crystal; symmetry; case; theory; formation energy [eV per atom]; experiment
iron nickel boride Fe₂NiB; Pnma; -; PBE; -0.2; -
cadmium rhenium fluoride CdReF₆; P4/m; -; r2SCAN; -2.3; -
tin tantalum telluride SnTa₄Te₄; P4/mcc; -; r2SCAN+rVV10; -0.1; -
NbOsSi; P-62m; no spin; PBE; -0.6; -
CdSb₂O₆; P3̄1m; -; r2SCAN+rVV10; -1.6; -
thorium ruthenium phosphide ThRu₂P₂; I4/mmm; -; r2SCAN; -1.1; -
LiAl(CN₂)₂; Pnnm; -; PBEsol; -0.6; -
vanadium sulfide VS; P6₃/mmc; -; r2SCAN; -1.3; formation enthalpy = -188 kJ/mol (B8, 298 K)